{"compound": "Ni₃Sn₄", "space_group": "C2/m", "method": "PET-OMat-S (machine-learned potential)", "lowest Γ-point phonon frequency excluding acoustic modes (imaginary reported as negative) [cm^-1]": 92.67}